Computed values

Task: estimate the PBEsol result for Ce-alloyed polar Pca2₁ ZrO₂ with Ce on 6.25% of cation sites ((001) film, +3% biaxial strain, one Zr₃₀Ce₂O₆₄ SQS) (remark: not checked against measurements).
Answer: mean static permittivity (at fixed strain) 32.4, static permittivity normal to the film (at fixed strain) 33.2, mean optical permittivity 5.67, static permittivity along the long axis a (at fixed strain) 25.1, static permittivity along b (at fixed strain) 38.9 and static permittivity along the polar axis c (at fixed strain) 33.2